{"compound": "a-SiO₂ with a surface OH coverage of 4.1 per nm²", "system": "reaction O-H* + HfCl4 → O-HfCl3* + HCl at a full inhibitor layer of (dimethylamino)trimethylsilane (bound by SiMe3(NMe2) + H* → SiC3H9* + C2H7N; 2.8 per nm²), less one molecule per cell,, cell footprint 1.45 nm²", "method": "r²SCAN+rVV10", "remark": "one patch of a glass that a learned potential made; the slab has a lower form", "Bader charge of the reacting O atom at the transition state [e]": -1.47, "Bader charge of the reacting H atom at the transition state [e]": 0.49, "Bader charge of the reacting Hf atom at the transition state [e]": 2.51, "Bader charge of the reacting Cl atom at the transition state [e]": -0.54}
{"compound": "amorphous HfO2 with 6.7 OH per nm²", "system": "reaction [C4H9O3P]H* + Hf(MeCp)2Me(OMe) → [C4H9O3P]Hf(MeCp)2(OMe)* + CH4 (Hf(MeCp)2Me(OMe) = methoxo(methyl)bis(methylcyclopentadienyl)hafnium) at a full inhibitor layer of butylphosphonic acid (bound by BuPO3H2 + OH* → PC4H10O3* + H2O; 3.3 per nm²), less one molecule per cell,, 1.19 nm² cell", "method": "r²SCAN+rVV10", "remark": "an unconfirmed saddle; one patch of a glass that a learned potential made", "Bader charge of the reacting O atom at the transition state [e]": -1.49, "Bader charge of the reacting H atom at the transition state [e]": 0.48, "Bader charge of the reacting Hf atom at the transition state [e]": 2.29, "Bader charge of the reacting C atom at the transition state [e]": -0.50}
{"compound": "a-Al₂O₃ with a surface OH coverage of 7.2 per nm²", "system": "reaction O-H* + MoO2Br2 → O-MoO2Br* + HBr at a full inhibitor layer of acetylacetone (enol) (bound by Hacac + OH* → C5H7O2* + H2O; 3.6 per nm²), less one molecule per cell,, cell footprint 1.11 nm²", "method": "r²SCAN+rVV10", "remark": "an unconfirmed saddle; one patch of a glass that a learned potential made; the slab has a lower form", "Bader charge of the reacting O atom at the transition state [e]": -1.25, "Bader charge of the reacting H atom at the transition state [e]": 0.55, "Bader charge of the reacting Mo atom at the transition state [e]": 2.50, "Bader charge of the reacting Br atom at the transition state [e]": -0.65}